ordered Si0.5Sn0.25Ge0.25 [No. 9], +2% uniaxial strain parallel to [001] by LAK -> V/N 25.2 Å^3/atom
Cu2VS4 [No. 111], biaxially strained by +1.6% in the (001) plane by optB88-vdW (remark: without LO-TO splitting) -> highest optical phonon frequency at Γ 450 cm⁻¹
CaCdGe [No. 129], in the CaMgGe lattice by HSE06 -> density of states N(E) averaged over approximately E_F ± 0.2 eV 0.133 states/eV per atom
AuCu3 [No. 47] by r2SCAN -> E_form -0.02 eV per atom; vs experiment: AuCu3 (phase not stated): formation enthalpy -0.0712 eV/atom (298 K)
ordered Ga0.75Al0.25Sb [No. 38] by HISS -> calculated band gap 1.32 eV
KTlS [No. 156] by N12 (remark: without LO-TO splitting) -> highest optical phonon frequency at Γ 207 cm⁻¹
CsRbSn2F6 [Pm], on the lattice of CsRbGe2F6 by PBEsol (remark: without LO-TO splitting) -> highest optical phonon frequency at Γ 492 cm⁻¹
Sr2GeTe5 [No. 8] by optB88-vdW (remark: doubtful: it includes the strain energy of another functional's geometry) -> E_form -0.79 eV per atom